{"compound": "amorphous Ge28As23Se49", "method": "DFT (r2SCAN)", "remark": "a learned potential made the glass", "static relative permittivity": 11.0}